r²SCAN gives Ir9RhCo2 in P4/mmm, No. 123 a mean Bader basin volume (Co) of 9.3 Å³, a mean Bader basin volume (Rh) of 12.5 Å³ and a mean Bader basin volume (Ir) of 14.8 Å³.
r²SCAN predicts that K6ZnF12 in R-3 has a mean Bader basin volume (K) of 19.4 Å³, a mean Bader basin volume (Zn) of 7.6 Å³ and a mean Bader basin volume (F) of 16.7 Å³.